DFT results

amorphous InGaZnO4, In atom (bonded to 6 O; 3.97 Å from the defect) at an O vacancy holding one H (charge -1; as H on metal; the missing O was bonded to 2 Ga and 1 Zn; nearest metals Ga at 1.9 Å, Zn at 2.5 Å, Ga at 2.9 Å, Ga at 3.1 Å and In at 3.6 Å)
functional: r2SCAN
remark: such values missed their lab check, which had only other elements; a learned potential made the glass; metals trap two of the electrons, and in HSE06 such forms are almost never as stable as charge +1; includes a lasting rearrangement of the glass
¹¹⁵In quadrupolar coupling constant C_Q: 193 MHz
EFG asymmetry parameter η: 0.89